DFT results

1. reaction Ru(CH2CHCH2)2(cod)* → Ru(CH2CHCH2)2* + cod* on Ru(0001) precovered with 7.5 NH per nm², 1.59 nm² cell, cod: 1,5-cyclooctadiene: r²SCAN+rVV10//rev-vdW-DF2 (remark: the same calculation in rev-vdW-DF2 missed its lab check on clean surfaces' barriers; the layer has a lower arrangement that the search missed; it binds differently on the clean surface; the clean surface's value is doubtful) energy of the transition state less that on the clean surface, both relative to the gas 1.79 eV